Computed values

a free-standing Hf₀.₅Zr₀.₅O₂ slab (parent phase: polar orthorhombic Pca21, orientation: (001), cation layers: 6) (polar axis c, Hf and Zr in alternate planes, with 2 × (O added as a peroxide) on each face per 26 Å² cell, faces named by its polarization as cut) was studied in HSE06 on r2SCAN+rVV10 geometries (remark: not checked against measurements; the film left that phase as it relaxed, and what it became depends on the search), where its vacuum-level shift on going from the negatively to the positively polarised face equals 0.02 eV.